Computed values

Crystal & Symmetry & Case & Method & Remark & Result \\
\hline
cubic zirconium(III) nitride & Fm$\bar{3}$m & [1$\bar{1}$0] shear on (110) at fixed hydrostatic p = 8 GPa, other σ$_{ij}$ relaxed, σ and ε taken with respect to the unsheared state at p & r²SCAN & not checked against measurements; approximate; only a few wavevectors were tested & soft-phonon-limited theoretical strength (true stress) 26.2 GPa; engineering shear strain γ at first instability 12.0 % \\
rhombohedral diantimony tritelluride & R$\bar{3}$m & tetradymite structure, [10$\bar{1}$0] tension, transverse and shear stresses relaxed & r²SCAN+rVV10 & not checked against measurements; approximate; only a few wavevectors were tested & soft-phonon-limited theoretical strength (true stress) 2.86 GPa; tensile ε$_{eng}$ at instability onset 5.5 % \\
cubic wolfram & Pm$\bar{3}$n & A15, tension ∥ [110], all other σ$_{ij}$ = 0 & r²SCAN & not checked against measurements; approximate; only a few wavevectors were tested & soft-phonon-limited theoretical strength (true stress) 34.5 GPa; tensile ε$_{eng}$ at instability onset 16.0 % \\